DFT results

Q: What does r²SCAN+rVV10//rev-vdW-DF2 give for Al(CH3CH(CH2)CH3)(acac) adsorbed on Al-terminated Ni2Al3(10-11) (acac: acetylacetonate) (remark: the same calculation in rev-vdW-DF2 missed its lab check)?
A: The formation energy (against Al(s), CH4(g), H2O(g) and H2(g)) is 4.38 eV.

Task: estimate the HSE06 ΔSCF on r²SCAN+rVV10 geometries result for a surface Zr atom (bonded to 6 O, and to O of the adsorbate; 1.3 Å below the adsorbate-free surface's top heavy atom) beside intact adsorbed SiMe3(OEt) on monoclinic ZrO2(-111) hydroxylated to 4.5 bridged OH groups/nm² (coverage 0.75 per nm²) (remark: its lab check passed, but had no case like this; its calibration, in a metal, may not carry over; a bond of the surface opens; less sure for a transition metal in a compound).
Answer: core-level Zr 3d5/2 binding energy (from the vacuum level of the adsorbate-free surface, calibrated to one measured line) 186.58 eV

Q: What does r²SCAN ΔSCF on r²SCAN+rVV10 geometries give for a Si atom (in H8NSi3; bonded to 2 H and N, and to O of the surface) of reacted trisilylamine (split into H8NSi3 (on Ga and O) and H (on Ga)) on bare β-Ga2O3(010) (coverage 0.73 per nm²) (remark: not checked against measurements; the surface is metastable, as it has a lower form; other products may be lower)?
A: The core-level Si 2p3/2 binding-energy shift (relative to Si bonded to 3 H and N in gaseous SiH3(NSi2H6)) is 0.78 eV, the initial-state part of the Si 2p3/2 shift (relative to Si bonded to 3 H and N in gaseous SiH3(NSi2H6)) is 1.96 eV and the final-state (screening) part of the Si 2p3/2 shift (relative to Si bonded to 3 H and N in gaseous SiH3(NSi2H6)) is -1.18 eV.

Task: estimate the r2SCAN meta-GGA result for diffusion of the pair of substitutional Cu and a vacancy on Si sites along the (103)[010] symmetric tilt grain boundary in C11b WSi2 (remark: not checked against measurements).
Answer: migration barrier (along [010]) 1.94 eV, migration barrier (along [-301]) 3.14 eV, migration barrier in the easiest direction minus the bulk's 1.37 eV and migration barrier in the easiest direction minus the bulk's, plus the segregation energy -1.09 eV

Q: What does r²SCAN+rVV10 give for a single N adatom on Al(110)?
A: The distance to the nearest Al atom (at the easiest hop's saddle) is 1.86 Å, the height above the clean surface's outermost atom (at the easiest hop's saddle) is 0.29 Å, the Bader charge (at the easiest hop's saddle) is -2.44 e and the magnitude of its Hirshfeld spin moment (at the easiest hop's saddle) is 0.00 μB.

Q: What does r²SCAN+rVV10 give for the reaction Si-C + CH3OH → Si-OCH3 + H-C of one molecule with one Si-C bond in amorphous SiBCN with 8% H (modelled as Si28B24N54C8H10) (at one 1.81 Å bond picked as typical, with the attacked Si bonded to 2 N and 2 C, and the leaving C to 2 B and 2 Si at angles of 81°, 104° and 132° to the bond) (remark: this method missed its lab check on reaction energies; the glass is a bond-switching model; other bonds change too; this glass's gap and easiest reactions may be those of defects; the attacked bond doesn't fully break)?
A: The free energy of reaction (each gas at 1 bar, 25 °C) is 2.57 eV, the free energy of reaction (each gas at 1 bar, 400 °C) is 3.28 eV and the free energy of reaction (each gas at 1 bar, 900 °C) is 4.18 eV.

Task: estimate the DFT (PBEsol) result for the band of the antisymmetric Si-C stretch of CH3 bonded to Si (mixed with the rock of CH3 bonded to Si; 5 modes per cell) on amorphous SiO2 with 2.1 OSiMe3 and 2.1 OH per nm² (1.5 nm² cell) (remark: not checked against measurements; one small patch, and a learned potential made the glass; less sure, as it couples to atoms that were held; rough, from few k-points).
Answer: infrared intensity (per cell, summed over both in-plane directions) 70 km/mol

Task: estimate the spin-polarized r²SCAN+rVV10 on geometries relaxed without spin result for a short-circuited metal-insulator-metal stack of hexagonal wurtzite GaN(0001) with NiO2-terminated LaNiO3(001) on both sides (8 cation planes thick, cubic perovskite LaNiO3 strained to fit the film, single domain) (remark: the same calculation in r2SCAN+rVV10 missed its lab check; an electrode reconstructed; an interface reacted; sensitive to spin; includes any change in the interface's bonding).
Answer: change in the electron barrier on polarization switching (pointing away from the electrode minus toward it) 0.32 eV

Task: estimate the DD-r²SCAN result for In on Hf's site in HfO2 (Pca21) (net spin 1 μB at charge -2 and 0 μB at charge -3) (remark: one charge is never the lowest (negative U); the same atoms are lower as another defect; such values missed their lab check).
Answer: emission width at 0 K (hole capture at charge -3) 0.51 eV

Task: estimate the r2SCAN meta-GGA result for one impact of a neutral 25 eV Ar atom on bare amorphous InGaZnO4 (incident along the normal, aimed at a point 0.1 Å from the middle of the widest gap between the top atoms, on a line that passes 1.13 Å from O 1.8 Å below the top and 1.83 Å from Zn 2.4 Å below the top, slab at 0 K, at the moment of the greatest force on the projectile) (remark: not checked against measurements; one trajectory, not a mean; a learned potential made the glass).
Answer: potential energy (relative to the slab at rest and the projectile far away) 13.78 eV

Q: What does r²SCAN+rVV10 give for a short-circuited Ni(001)/PbZr0.5Ti0.5O3(001)/Ni(001) capacitor with a tetragonal P4mm film (16 cation planes thick, ending in (Zr,Ti)O2 below and PbO above, ordered alloy, fcc Ni strained to fit the film, single domain, polarized toward the top interface, planes counted from the interface that the polarization points away from) (remark: not checked against measurements)?
A: The out-of-plane polar cation-anion offset in cation plane 13 is 0.35 Å, the out-of-plane polar cation-anion offset in cation plane 14 is 0.44 Å, the out-of-plane polar cation-anion offset in cation plane 15 is 0.36 Å and the out-of-plane polar cation-anion offset in cation plane 16 is 0.36 Å.

Q: What does ωB97X-D3(BJ) give for gaseous SeCl(NEt2)⁺ (doublet, cation of: chloro(diethylamido)selenium) (remark: the ion is at best metastable)?
A: The Hirshfeld charge on the Se atom is 0.44 e, the Hirshfeld charge on the Cl atom is 0.07 e, the Hirshfeld charge on the diethylamido ligand is 0.49 e, the Hirshfeld spin population on the Se atom is 0.38, the Hirshfeld spin population on the Cl atom is 0.05 and the Hirshfeld spin population on the diethylamido ligand is 0.57.